DFT results

When Ti5Tl in Cmmm, orthorhombic is calculated with r2SCAN meta-GGA, the shear modulus is 50 GPa and the Young's modulus is 131 GPa.
When MnPdO4 in P2_1/c, monoclinic is calculated with r2SCAN meta-GGA, the shear modulus is 117 GPa and the Young's modulus is 298 GPa.